Simulation summary

crystal	symmetry	method	formation energy from the elements [eV/atom]
ThTc$_{2}$Ru$_{2}$B$_{4}$	P4$_{2}$	PBEsol	-0.46
Ca$_{2}$N$_{2}$(CN$_{2}$)	C2/m	r2SCAN	-0.84
Na$_{2}$PtSe$_{2}$	Cmc2$_{1}$	r2SCAN	-0.97
TaSiO$_{4}$	I4$_{1}$/amd	r2SCAN	-2.80